PET-OMAD-S (machine-learned potential) run on Sr2Ca2Zn2P2BiSb in Cm finished: frequency of the lowest Γ-point optical mode (negative values denote imaginary frequencies) = 39.23 cm^-1
PBEsol run on AgPtW in P4/nmm finished: frequency of the lowest Γ-point optical mode (negative values denote imaginary frequencies) = 44.38 cm^-1
PET-OMAD-S (machine-learned potential) run on half-Heusler GaPtTa finished: frequency of the lowest Γ-point optical mode (negative values denote imaginary frequencies) = 175.4 cm^-1, Tr(κL)/3 at room temperature = 23.09 W m-1 K-1, directionally averaged lattice thermal conductivity at room temperature without isotope scattering = 23.29 W m-1 K-1
LDA run on SnPb3S4 in R-3m finished: frequency of the lowest Γ-point optical mode (negative values denote imaginary frequencies) = 40.59 cm^-1
SevenNet-l3i5 (machine-learned potential) run on Na4OCl2 in I4/mmm finished: frequency of the lowest Γ-point optical mode (negative values denote imaginary frequencies) = 71.71 cm^-1
r2SCAN run on Zn4CdTe5 in P3m1, -2% biaxial strain in the (0001) plane finished: frequency of the lowest Γ-point optical mode (negative values denote imaginary frequencies) = 15.31 cm^-1, average electronic part of the relative permittivity = 7.660, orientationally averaged refractive index in the long-wavelength limit = 2.768
optB88-vdW run on NbS2 (niobium disulfide) in R-3m, -1.5% biaxial strain in the (0001) plane finished: frequency of the lowest Γ-point optical mode (negative values denote imaginary frequencies) = 212.6 cm^-1
r2SCAN run on Al4P3As in I-42m finished: frequency of the lowest Γ-point optical mode (negative values denote imaginary frequencies) = 136.8 cm^-1, Tr(κL)/3 at room temperature = 50.82 W m-1 K-1, 300 K lattice thermal conductivity (LTC) transverse to the c axis = 52.15 W m-1 K-1, lattice thermal conductivity in the c direction at room temperature = 48.16 W m-1 K-1, directionally averaged lattice thermal conductivity at room temperature without isotope scattering = 50.82 W m-1 K-1